Q: What does DFT (PBEsol) give for Cs<sub>2</sub>RhClBr<sub>5</sub> [I4mm, tetragonal]?
A: The K<sub>0</sub> is 12 GPa.